Calculated properties

Task: estimate the r2SCAN+DMFT at 600 K with a fixed double counting result for Li3Mn3Sb2 (Cm) (double counting: fixed, bands: r2scan, kelvin: 600).
Answer: change in resistivity ρ on lowering the assumed scattering rate from Γ to Γ/10 0.00 %, thermoelectric power factor S²σ of the paramagnetic phase at 600 K from DMFT 0.4 μW/(cm K²) and κ_el (DMFT, PM phase, T = 600 K) 3.5 W/m·K